Simulation summary

When a Cu$_{3}$Au(111)/Si$_{2}$N$_{2}$O(110) stack is calculated with r²SCAN+rVV10 (remark: this method failed its lab check), the work of separation is 1.71 J/m², the work of adhesion (at most twice the metal's surface energy) is 1.71 J/m² and the contact angle is 87 degrees.

We ran r²SCAN+rVV10 on R-3c Ga2O3(01-12) on I41/amd SrCu2O2(100) and found that its work of separation is 1.86 J/m², its shortest distance across is 1.91 Å and its interface dipole is 1.41 eV.

When Pca2$_{1}$ ZrO$_{2}$(110) deposited on F$\bar{4}$3m CuCl(110) is calculated with r²SCAN+rVV10 with HSE06 band edges, the valence offset (film less substrate) is -2.28 eV and the conduction offset (film less substrate) is 0.86 eV.

We ran r²SCAN+rVV10 on NbC(100)/single-layer ZrSe$_{2}$ and found that its unrelaxed work of separation is 0.915 J/m², its spacing is 2.849 Å, its work function of the contact is 3.764 eV and its change of vacuum level on adding the sheet is 1.258 eV.

We ran r²SCAN+rVV10 on Fm-3m MnSe(100) on Fm-3m BaO(100) and found that its work of separation is 0.91 J/m², its shortest distance across is 2.01 Å and its interface dipole is 3.45 eV.

When the P6$_{3}$/mmc AuSn(10$\bar{1}$0)/P2$_{1}$/c La$_{2}$Si$_{2}$O$_{7}$(001) interface is calculated with r²SCAN+rVV10, the shortest distance across is 2.09 Å and the interface dipole is 0.38 eV.

We ran r²SCAN+rVV10 on a Ni(001)/NaTaO$_{3}$(010) stack and found that its spacing is 1.99 Å.

We ran r²SCAN with hybrid band edges on amorphous Ca0.6Hf0.4O1.4 on 4H-SiC (remark: a learned potential made the glass; this method failed a lab check: barrier for electrons) and found that its electron barrier is 0.109 eV.

When a V(110)/AlF$_{3}$(10$\bar{1}$0) stack is calculated with r²SCAN+rVV10 (remark: the interface didn't stay intact), the spacing is 1.36 Å.

When Fddd InOF(100) deposited on Cmcm Ca$_{3}$VN$_{3}$(001) is calculated with r²SCAN+rVV10 with HSE06 band edges, the valence offset (film less substrate) is -3.24 eV and the conduction offset (film less substrate) is -2.00 eV.

When an Ir(111)/SrO(110) stack is calculated with r²SCAN+rVV10, the spacing is 2.30 Å.

When substitutional W on the Mo site at the MoSi$_{2}$(110)/Si(001) interface (1.12×10¹⁴ atoms/cm²) is calculated with r2SCAN (remark: an idealized interface; this method failed its lab check), the electron barrier is 0.61 eV and the hole barrier is 0.17 eV.

We ran HSE06+SOC on the junction between InAs$_{0.9375}$P$_{0.0625}$ and In$_{0.0625}$Ga$_{0.9375}$Sb grown on GaSb(001) and found that its electron barrier from the first layer into the second is 0.799 eV, its hole barrier from the first layer into the second is -0.603 eV, its computed first layer's gap is 0.303 eV and its computed second layer's gap is 0.499 eV.

When amorphous B0.9Dy0.1O1.5 on 4H-SiC is calculated with r²SCAN with hybrid band edges (remark: a learned potential made the glass; 4f levels left out), the hole barrier is 2.999 eV.

We ran r²SCAN+rVV10 on an Ir(001)/LaAlO$_{3}$(10$\bar{1}$4) stack (remark: this method failed a lab check: a work of adhesion's change between two substrates) and found that its work of separation is 1.60 J/m², its work of adhesion (at most twice the metal's surface energy) is 1.60 J/m² and its contact angle is 123 degrees.

When In0.3125Ga0.6875As0.375Sb0.625/In0.5Ga0.5As0.3125Sb0.6875 on InAs0.75Sb0.25(001) is calculated with HSE06+SOC, the electron barrier from the first layer into the second is 0.055 eV, the hole barrier from the first layer into the second is 0.001 eV, the computed first layer's gap is 0.126 eV and the computed second layer's gap is 0.182 eV.

We ran r²SCAN+rVV10 on the I$\bar{4}$2d CuGaSe$_{2}$(103)/I$\bar{4}$2d CuInSe$_{2}$(103) interface, lattice match 2 and found that its work of separation is 1.45 J/m², its shortest distance across is 2.42 Å and its interface dipole is -0.19 eV.

When I$\bar{4}$2d CuInSe$_{2}$(110) deposited on I$\bar{4}$2d ZnSnAs$_{2}$(110) is calculated with r²SCAN+rVV10 with HSE06 band edges (remark: not checked against measurements), the valence offset (film less substrate) is -0.34 eV and the conduction offset (film less substrate) is -0.24 eV.

We ran r²SCAN+rVV10 on the R$\bar{3}$m Ti$_{5}$Al$_{2}$C$_{3}$(0001)/Fm$\bar{3}$m La(100) interface and found that its work of separation is 2.32 J/m², its shortest distance across is 2.66 Å and its contact potential is 1.95 eV.

We ran HSE06 on I$\bar{4}$2d CuGaTe$_{2}$(110) deposited on F$\bar{4}$3m AlSb(110) and found that its valence offset (film less substrate) is 0.03 eV.

We ran r²SCAN+rVV10 on the C2/m NbAs$_{2}$(001)/C2/m Ni$_{3}$Sn$_{4}$(20$\bar{1}$) interface and found that its work of separation is 2.27 J/m², its shortest distance across is 2.38 Å and its contact potential is -0.43 eV.

When the crystalline TiZrC$_{2}$–amorphous ZrO$_{2}$ interface is calculated with r²SCAN with HSE06 band edges (remark: a learned potential made the glass; doubtful), the hole barrier is 3.217 eV.

We ran r²SCAN with HSE06 band edges on largely disordered Zr3Ti on amorphous ZrO2 with 7 O/nm² between them (remark: a learned potential made the glass; doubtful) and found that its hole barrier is 4.396 eV.

We ran r²SCAN+rVV10 on R32 Ni3S2(10-11) on Pnma Sb2S3(100) (remark: this method failed a lab check: work of separation) and found that its work of separation is 0.45 J/m².

We ran r²SCAN+rVV10 on the Fm$\bar{3}$m Co$_{2}$MnGa(100)/Pa$\bar{3}$ PtP$_{2}$(100) interface and found that its shortest distance across is 2.11 Å and its interface dipole is -0.86 eV.

When the Fm$\bar{3}$m Cu(100)/P$\bar{3}$m1 PtS$_{2}$(0001) interface is calculated with r²SCAN+rVV10 (remark: this method failed a lab check: work of separation), the work of separation is 1.40 J/m².

We ran r²SCAN with hybrid band edges on the 4H-SiC/amorphous La$_{0.7}$Zr$_{0.3}$O$_{1.65}$ interface (remark: a learned potential made the glass) and found that its hole barrier is 2.032 eV.

When a Ta(110)/B-ended ZrB$_{2}$(0001) stack is calculated with r²SCAN+rVV10 (remark: this method failed its lab check), the work of separation is 7.55 J/m², the work of adhesion (at most twice the metal's surface energy) is 5.72 J/m² and the contact angle is 0 degrees.

We ran HSE06 on Al in place of Si at the interface of TiSi(001) on Si(111) (1.95×10¹⁴ per cm²) (remark: a nearly equal site gives another shift; the contact is strongly strained; an idealized interface; the same calculation in r2SCAN failed its lab check) and found that its energy relative to the main interface site (in place of Si, in the interior of Si) is 1.12 eV, its energy relative to the main interface site (in place of Si, in the third atomic layer of Si) is 0.57 eV, its energy relative to the main interface site (in place of Si, in the second atomic layer of Si) is 0.00 eV, its energy relative to the main interface site (in place of Si, in the second atomic layer of TiSi) is 0.08 eV and its energy relative to the main interface site (in place of Si, in the interior of TiSi) is 0.58 eV.

When AlN(0001) with a PtGa$_{2}$ overlayer is calculated with r2SCAN, the interface energy is 2.06 J/m².

We ran r²SCAN+rVV10 on a CoAl(110)/Zr-ended SrZrO$_{3}$(101) stack (remark: this method failed a lab check: a work of adhesion's change between two substrates) and found that its work of separation is 1.68 J/m², its work of adhesion (at most twice the metal's surface energy) is 1.68 J/m² and its contact angle is 112 degrees.

When the P4mm BaTiO$_{3}$(110)/Pca2$_{1}$ HfO$_{2}$(110) interface is calculated with r²SCAN+rVV10, the work of separation is 1.90 J/m², the shortest distance across is 1.83 Å and the interface dipole is -0.08 eV.